{"formula": "Ba3(AsO4)2 (barium arsenate)", "sg": "R-3m", "xc": "r2SCAN", "average linear thermal expansion coefficient at 100 K [10⁻⁶/K]": 11.4, "average linear thermal expansion coefficient at 200 K [10⁻⁶/K]": 14.2, "average linear thermal expansion coefficient at 300 K [10⁻⁶/K]": 15.2, "average linear thermal expansion coefficient at 400 K [10⁻⁶/K]": 15.7, "average linear thermal expansion coefficient at 500 K [10⁻⁶/K]": 16.0, "average linear thermal expansion coefficient at 700 K [10⁻⁶/K]": 16.3}